Within r2SCAN, an O atom (bonded to 2 In and 2 Zn; 3.58 Å from the defect) at an O vacancy holding two H (charge +2; as one H on metal and a hydroxyl; the missing O was bonded to 2 In, 1 Ga and 1 Zn; nearest metals In at 2.0 Å, In at 2.2 Å, Ga at 2.2 Å, Zn at 2.9 Å and Ga at 3.4 Å) in amorphous In-Ga-Zn oxide (In:Ga:Zn = 3:1:2) (remark: not checked against measurements; a learned potential made the glass; without the cell's charged background, about 0.2 eV higher per unit of positive charge; with the core hole its sign may differ) is found to have an initial-state ΔBE(O 1s) vs. the O mean in the defect-free film of 0.38 eV and an initial-state contribution to the O 1s binding energy shift, referenced to the same atom with no defect present of 0.00 eV.

An O atom (bonded to 3 In and 1 Zn; 2.59 Å from the defect) at an O vacancy holding one H (charge -1; as H on metal; the missing O was bonded to 3 In and 1 Zn; nearest metals In at 1.9 Å, Zn at 2.3 Å, In at 2.3 Å, In at 2.5 Å and In at 3.7 Å) in amorphous In-Ga-Zn oxide (In:Ga:Zn = 5:1:3) was studied in r2SCAN (remark: not checked against measurements; a learned potential made the glass; it may ionize in a larger cell; metals trap two of the electrons, and in HSE06 such forms are almost never as stable as charge +1; without the cell's charged background, about 0.2 eV higher per unit of positive charge; with the core hole its sign may differ), where its initial-state ΔBE(O 1s) vs. the O mean in the defect-free film equals 0.06 eV and its initial-state contribution to the O 1s binding energy shift, referenced to the same atom with no defect present equals 0.12 eV.

An O atom (bonded to 1 In, 1 Ga and 2 Zn; 3.74 Å from the defect) at an O vacancy holding two H (charge 0; as two H on metals; the missing O was bonded to 1 In and 2 Ga; nearest metals Ga at 1.8 Å, In at 2.1 Å, Ga at 2.5 Å, Zn at 3.3 Å and Ga at 3.4 Å) in amorphous In-Ga-Zn oxide (In:Ga:Zn = 2:3:1) was studied in r2SCAN (remark: not checked against measurements; a learned potential made the glass; with the core hole its sign may differ), where its initial-state ΔBE(O 1s) vs. the O mean in the defect-free film equals 0.21 eV and its initial-state contribution to the O 1s binding energy shift, referenced to the same atom with no defect present equals 0.01 eV.

An O atom (bonded to 1 In, 1 Ga and 2 Zn; 3.35 Å from the defect) at interstitial H (charge -1; as a hydroxyl; nearest metals Ga at 2.4 Å, Ga at 2.5 Å, Zn at 2.5 Å, Ga at 2.6 Å and In at 2.7 Å) in amorphous InGaZnO4 (cooled at 3 K/ps) was studied in r2SCAN (remark: not checked against measurements; a learned potential made the glass; metals trap two of the electrons, and in HSE06 such forms are almost never as stable as charge +1; includes a lasting rearrangement of the glass; without the cell's charged background, about 0.2 eV higher per unit of positive charge; with the core hole its sign may differ), where its initial-state ΔBE(O 1s) vs. the O mean in the defect-free film equals 0.36 eV and its initial-state contribution to the O 1s binding energy shift, referenced to the same atom with no defect present equals 0.12 eV.

Within r2SCAN, an O atom (bonded to 1 In and 3 Zn; 3.26 Å from the defect) at an O vacancy holding one H (charge -1; as H on metal; the missing O was bonded to 1 In and 3 Zn; nearest metals Zn at 1.5 Å, Zn at 1.8 Å, In at 2.0 Å, Zn at 2.5 Å and Zn at 3.1 Å) in amorphous oxide of In and Zn in the atomic ratio 1:3 (remark: not checked against measurements; a learned potential made the glass; it may ionize in a larger cell; metals trap two of the electrons, and in HSE06 such forms are almost never as stable as charge +1; without the cell's charged background, about 0.2 eV higher per unit of positive charge; with the core hole its sign may differ) is found to have an initial-state ΔBE(O 1s) vs. the O mean in the defect-free film of -0.02 eV and an initial-state contribution to the O 1s binding energy shift, referenced to the same atom with no defect present of -0.16 eV.

Within r2SCAN, an O atom (bonded to 1 In, 1 Ga and 1 Zn; 3.74 Å from the defect) at interstitial H (charge -1; as H on metal; nearest metals Zn at 1.7 Å, Ga at 1.7 Å, Ga at 3.1 Å, Ga at 3.4 Å and Zn at 3.5 Å) in amorphous In-Ga-Zn oxide (In:Ga:Zn = 2:2:1) (remark: not checked against measurements; a learned potential made the glass; usually not the lowest form at this charge; without the cell's charged background, about 0.2 eV higher per unit of positive charge; with the core hole its sign may differ) is found to have an initial-state ΔBE(O 1s) vs. the O mean in the defect-free film of 0.24 eV and an initial-state contribution to the O 1s binding energy shift, referenced to the same atom with no defect present of 0.03 eV.

An O atom (bonded to 2 Ga and 1 Zn; 2.47 Å from the defect) at an O vacancy (charge +2; the missing O was bonded to 1 In and 3 Ga; nearest metals Ga at 2.2 Å, In at 2.3 Å, Ga at 2.5 Å, Ga at 2.6 Å and Ga at 3.0 Å) in In-Ga-Zn oxide (amorphous, 1:3:2 metal atomic ratio) was studied in r2SCAN (remark: not checked against measurements; a learned potential made the glass; without the cell's charged background, about 0.2 eV higher per unit of positive charge; with the core hole its sign may differ), where its initial-state ΔBE(O 1s) vs. the O mean in the defect-free film equals 0.11 eV and its initial-state contribution to the O 1s binding energy shift, referenced to the same atom with no defect present equals 0.23 eV.

Within r2SCAN, an O atom (bonded to 4 In; 2.92 Å from the defect) at an O vacancy holding two H (charge 0; as two H on metals; the missing O was bonded to 3 In; nearest metals In at 2.0 Å, In at 2.1 Å, In at 2.3 Å, In at 2.8 Å and In at 3.3 Å) in amorphous oxide of In and Zn in the atomic ratio 5:1 (remark: not checked against measurements; a learned potential made the glass; with the core hole its sign may differ) is found to have an initial-state ΔBE(O 1s) vs. the O mean in the defect-free film of -0.01 eV and an initial-state contribution to the O 1s binding energy shift, referenced to the same atom with no defect present of -0.09 eV.

An O atom (bonded to 1 In and 2 Ga; 2.56 Å from the defect) at interstitial H (charge -1; as H on metal; nearest metals Ga at 1.6 Å, In at 1.8 Å, Ga at 3.3 Å, In at 3.3 Å and In at 3.5 Å) in amorphous oxide of In and Ga in the atomic ratio 1:1 was studied in r2SCAN (remark: not checked against measurements; a learned potential made the glass; usually not the lowest form at this charge; includes a lasting rearrangement of the glass; without the cell's charged background, about 0.2 eV higher per unit of positive charge; with the core hole its sign may differ), where its initial-state ΔBE(O 1s) vs. the O mean in the defect-free film equals -0.25 eV and its initial-state contribution to the O 1s binding energy shift, referenced to the same atom with no defect present equals -0.30 eV.

An O atom (bonded to 1 In and 3 Zn; 3.50 Å from the defect) at an O vacancy holding two H (charge 0; as two H on metals; the missing O was bonded to 1 In, 1 Ga and 2 Zn; nearest metals Zn at 2.0 Å, Zn at 2.0 Å, Ga at 2.5 Å, In at 2.8 Å and Zn at 3.1 Å) in amorphous In-Ga-Zn oxide (In:Ga:Zn = 2:1:2) was studied in r2SCAN (remark: not checked against measurements; a learned potential made the glass; includes a lasting rearrangement of the glass; with the core hole its sign may differ), where its initial-state ΔBE(O 1s) vs. the O mean in the defect-free film equals 0.38 eV and its initial-state contribution to the O 1s binding energy shift, referenced to the same atom with no defect present equals 0.23 eV.

An O atom (bonded to 1 In, 1 Ga and 2 Zn; 3.48 Å from the defect) at interstitial H (charge -1; as a hydroxyl; nearest metals In at 2.3 Å, Zn at 2.5 Å, In at 2.6 Å, Zn at 2.8 Å and In at 2.9 Å) in In-Ga-Zn oxide (amorphous, 4:2:3 metal atomic ratio) was studied in r2SCAN (remark: not checked against measurements; a learned potential made the glass; metals trap two of the electrons, and in HSE06 such forms are almost never as stable as charge +1; includes a lasting rearrangement of the glass; without the cell's charged background, about 0.2 eV higher per unit of positive charge; with the core hole its sign may differ), where its initial-state ΔBE(O 1s) vs. the O mean in the defect-free film equals 0.37 eV and its initial-state contribution to the O 1s binding energy shift, referenced to the same atom with no defect present equals 0.31 eV.

An O atom (bonded to 3 In; 2.92 Å from the defect) at an O vacancy holding one H (charge -1; as H on metal; the missing O was bonded to 2 In and 1 Ga; nearest metals In at 1.4 Å, In at 1.9 Å, Ga at 2.2 Å, In at 3.4 Å and In at 3.4 Å) in amorphous oxide of In and Ga in the atomic ratio 2:1 was studied in r2SCAN (remark: not checked against measurements; a learned potential made the glass; metals trap two of the electrons, and in HSE06 such forms are almost never as stable as charge +1; without the cell's charged background, about 0.2 eV higher per unit of positive charge; with the core hole its sign may differ), where its initial-state ΔBE(O 1s) vs. the O mean in the defect-free film equals -0.60 eV and its initial-state contribution to the O 1s binding energy shift, referenced to the same atom with no defect present equals -0.20 eV.

Within r2SCAN, an O atom (neighbours In at 2.07 Å (which has 6 O), In at 2.09 Å (5 O), In at 2.11 Å (5 O); 2.71 Å from the defect) at interstitial H (charge -1; as H on metal; nearest metals In at 2.0 Å, In at 2.0 Å, In at 2.6 Å, In at 2.8 Å and In at 3.4 Å) in a-In2O3 (remark: not checked against measurements; a learned potential made the glass; usually not the lowest form at this charge; without the cell's charged background, about 0.2 eV higher per unit of positive charge; with the core hole its sign may differ) is found to have an initial-state ΔBE(O 1s) vs. the O mean in the defect-free film of -0.81 eV and an initial-state contribution to the O 1s binding energy shift, referenced to the same atom with no defect present of -0.26 eV.

An O atom (bonded to 1 In, 1 Ga and 1 Zn; 2.79 Å from the defect) at an O vacancy (charge +2; the missing O was bonded to 1 In, 1 Ga and 2 Zn; nearest metals In at 2.2 Å, Zn at 2.6 Å, Zn at 2.8 Å, Ga at 2.9 Å and Zn at 3.0 Å) in In-Ga-Zn oxide (amorphous, 5:1:6 metal atomic ratio) was studied in r2SCAN (remark: not checked against measurements; a learned potential made the glass; the structure isn't a minimum in HSE06; without the cell's charged background, about 0.2 eV higher per unit of positive charge; with the core hole its sign may differ), where its initial-state ΔBE(O 1s) vs. the O mean in the defect-free film equals -0.18 eV and its initial-state contribution to the O 1s binding energy shift, referenced to the same atom with no defect present equals -0.02 eV.

An O atom (bonded to 3 Zn; 1.53 Å from the defect) at interstitial H (charge +1; as a hydroxyl; nearest metals Zn at 2.3 Å, Zn at 2.4 Å, In at 2.4 Å, Zn at 2.4 Å and In at 2.8 Å) in amorphous In-Zn oxide (In:Zn = 1:2) was studied in r2SCAN (remark: not checked against measurements; a learned potential made the glass; without the cell's charged background, about 0.2 eV higher per unit of positive charge; with the core hole its sign may differ), where its initial-state ΔBE(O 1s) vs. the O mean in the defect-free film equals -0.25 eV and its initial-state contribution to the O 1s binding energy shift, referenced to the same atom with no defect present equals 0.34 eV.

An O atom (bonded to 4 Zn; 2.78 Å from the defect) at an O vacancy holding one H (charge -1; as H on metal; the missing O was bonded to 1 Ga and 3 Zn; nearest metals Zn at 1.5 Å, Zn at 1.6 Å, Zn at 1.8 Å, Zn at 2.0 Å and Zn at 3.3 Å) in amorphous Ga-Zn oxide (Ga:Zn = 1:2) was studied in r2SCAN (remark: not checked against measurements; a learned potential made the glass; metals trap two of the electrons, and in HSE06 such forms are almost never as stable as charge +1; without the cell's charged background, about 0.2 eV higher per unit of positive charge; with the core hole its sign may differ), where its initial-state ΔBE(O 1s) vs. the O mean in the defect-free film equals -0.31 eV and its initial-state contribution to the O 1s binding energy shift, referenced to the same atom with no defect present equals 0.13 eV.